With rev-vdW-DF2, we obtain for NO-covered Si-terminated NiSi$_{2}$(111) (1.15 nm² surface supercell) (remark: the surface itself rearranges) a surface work function at 0.9 adsorbates/nm² of 5.10 eV, an adsorbate Bader charge, averaged over the adlayer, at 0.9 adsorbates/nm² of -2.13 e, a surface work function at 10.4 adsorbates/nm² of 6.03 eV, an adsorbate Bader charge, averaged over the adlayer, at 10.4 adsorbates/nm² of -2.04 e, a surface work function at 13.0 adsorbates/nm² of 5.67 eV and an adsorbate Bader charge, averaged over the adlayer, at 13.0 adsorbates/nm² of -1.74 e. With RPBE on rescaled r²SCAN geometries, we obtain for a free-standing wire, 1.71 nm across and running along [110], of Mo (Im$\bar{3}$m, No. 229) (65 atoms/cell) (remark: this method missed its lab check on elements' work functions) a work function Φ of 3.91 eV. With rev-vdW-DF2, we obtain for an overlayer of C$_{6}$H$_{6}$ on Si-terminated C54-phase TiSi$_{2}$(111) (1.82 nm² surface supercell) (remark: a forced packing, past saturation) a surface work function at 4.4 adsorbates/nm² of 3.59 eV and an adsorbate Bader charge, averaged over the adlayer, at 4.4 adsorbates/nm² of -1.20 e. Calculations on adsorbed layer of O atoms on Ru(10$\bar{1}$1) (0.93 nm² surface supercell) with rev-vdW-DF2 yield a surface work function at 1.1 adsorbates/nm² of 5.36 eV, an adsorbate Bader charge, averaged over the adlayer, at 1.1 adsorbates/nm² of -0.84 e, a surface work function at 4.3 adsorbates/nm² of 5.87 eV, an adsorbate Bader charge, averaged over the adlayer, at 4.3 adsorbates/nm² of -0.82 e, a surface work function at 7.6 adsorbates/nm² of 6.28 eV and an adsorbate Bader charge, averaged over the adlayer, at 7.6 adsorbates/nm² of -0.79 e.